Q: What does PBEsol give for Fe substituting for Nb in Ca2Nb2O7 in Fd-3m, cubic (site fraction 1/8)?
A: The energy of substitution is 6.18 eV.

Q: What does rVV10 give for Ta substituting for Bi in rhombohedral Bi2Te3 in R-3m, rhombohedral (site fraction 1/14) (remark: doubtful)?
A: The energy of substitution is 1.21 eV.

Task: estimate the MACE-MPA-0 (machine-learned potential) result for Bi substituting for Ge in Ni5CuGe2 in Pbam, orthorhombic (site fraction 1/8).
Answer: energy of substitution 1.84 eV

Q: What does LDA give for Au substituting for Al in B2 RuAl (site fraction 1/16)?
A: The energy of substitution is 2.65 eV.

Q: What does HSE06 give for Co substituting for Sb in rhombohedral Sb in R-3m (1 in 32) (remark: doubtful)?
A: The energy of substitution is 1.86 eV.

Q: What does MACE-MPA-0+D3(BJ) (machine-learned potential) give for Br substituting for Te (site 2 of 2) in WMoSe2Te2 in P-3m1 (1 in 16)?
A: The energy of substitution is -0.46 eV.

Q: What does HSE06 give for Na substituting for Sn in Ti3Sn in Pm-3m, cubic (site fraction 1/8)?
A: The energy of substitution is 4.17 eV.

Q: What does OFR2 give for Co substituting for Zn (12-fold site) in Hf3Zn3N in Fd-3m, cubic (site fraction 1/12) (remark: doubtful: it includes the strain energy of another functional's geometry)?
A: The energy of substitution is -0.07 eV.

Q: What does r2SCAN+rVV10 give for Te substituting for S (site 2 of 3) in Cu2MnSiS4 in Pmn21 (1 in 16)?
A: The energy of substitution is 1.63 eV.

Task: estimate the HSE06 result for Si substituting for P in monazite-type BiPO4 in P2_1/c, monoclinic (site fraction 1/4).
Answer: energy of substitution 1.82 eV

Q: What does HSE06 give for Tl substituting for Cd in CdZnSi2As4 in I-4, tetragonal (site fraction 1/5) (remark: doubtful: it includes the strain energy of another functional's geometry)?
A: The energy of substitution is 1.84 eV.

Task: estimate the HSE06 result for Ti substituting for vanadium in VRuRhZn in F-43m, cubic (site fraction 1/8).
Answer: energy of substitution -1.06 eV

Q: What does r2SCAN give for Ga substituting for Al (site 1 of 2) in D022 VAl3 in I4/mmm (1 in 27)?
A: The energy of substitution is 0.12 eV.

Task: estimate the r2SCAN+rVV10 result for Al substituting for Ir in Ca4IrO6 in R-3c, rhombohedral (site fraction 1/4).
Answer: energy of substitution -5.65 eV

Q: What does LDA give for S substituting for Se in Y6P3TeSe2 in P-1, triclinic (site fraction 1/6) (remark: doubtful: it includes the strain energy of another functional's geometry)?
A: The energy of substitution is -0.46 eV.

Task: estimate the r2SCAN+rVV10 result for B substituting for Ge in SnGeO4 in Cmmm, orthorhombic (site fraction 1/8).
Answer: energy of substitution 2.80 eV